Simulation summary

Within HSE, a near-interfacial In DB backed by one O and two As in the HfO2/InAs(001) heterostructure (In-terminated substrate) (0.2 Å into the InAs from interface 1, the upper cation-terminated (001) face of InAs against HfO2) (remark: one site in one model; one charge is only metastable; this method failed its lab check on Si and SiC; includes rebonding) is found to have a vertical level above valence band of InAs (charge 0 to +1) of 0.44 eV, a relaxation energy after the vertical transition (charge 0 to +1) of 0.57 eV and a mass-weighted displacement ΔQ between the charge states (+1/0) of 15.6 amu^½ Å.